Computed values

Formula  Symmetry  System  Functional  Remark  Result
AgLaBaS3  Cmcm, #63  +1.5% uniaxial strain along [001]  DD-RSH-CAM  -  theoretical direct band gap 3.465 eV
CuSiP2  I-42d  -  r2SCAN  -  formation energy per atom -0.18 eV atom⁻¹
BeCaSe2  I-42d, #122  -  PBEsol  -  conduction-band effective mass 1.11 m_e
OsRbCsO4  I-4, #82  -  SCAN+rVV10  -  atomic volume 26.0 Å^3/atom
CuZrSi2  P4/nmm, #129  -  r2SCAN  without LO-TO splitting  ω_max(Γ) 360 cm-1
PtMnZr  P4/nmm, #129  -  PBEsol  not the ground state  bulk modulus B0 127 GPa
3R-molybdenum diselenide  -  -3% uniaxial strain along [11-20], other dimensions held  GFN1-xTB (tight binding)  doubtful: it relaxed to a cell whose proportions differ from the given one's by over 8%  strain energy 7.705 meV atom⁻¹; uniaxial stress σ (positive in tension) -4.264 GPa
AlNiRuTi  F-43m, #216  on the lattice of TiFeNiAl  HSE03  -  largest atomic spin magnetic moment 0.716 μB
BaSr2Ti3O9  P4/mmm  on the lattice of BaSr2Hf3O9  r2SCAN  -  theoretical direct band gap 2.197 eV
W5V3  P4/mmm, #123  -  HSE06  -  bulk modulus B0 286 GPa
GaCu2TiLa  I-4m2, #119  -  PET-MAD-S 1.6 (machine-learned potential)  -  formation energy per atom -0.28 eV atom⁻¹
IrAsS  P213  on the lattice of IrSbS  PBEsol  -  low-frequency dielectric constant 21.8
ordered BaAcO2I0.5Br0.5  Amm2, #38  -  optB86b-vdW  -  atomic volume 25.7 Å^3/atom
ZnGaTa4C2  P-6m2, #187  -  r2SCAN  -  calculated density 12.89 g/cc; average nearest-neighbor distance 2.330 angstrom; cell parameter a 3.111 angstrom; c 13.57 angstrom; mean distance d_avg of the 12 nearest atoms from the Zn site 2.972 angstrom
Sc2Ba2O5  P4/mmm, #123  at 9 GPa  HSE06  -  atomic volume 14.6 Å^3/atom
PbTlFCl2  P21/m, #11  -  HSE06+BSE  -  RI at 589 nm (incl. excitons) 2.343